First-principles data

- gaseous Sn(CH2SiMe3)Cl3⁻, doublet, anion of: trichloro(trimethylsilylmethyl)tin: ωB97X-D3(BJ) largest angle subtended at Sn by two Cl atoms 159 degrees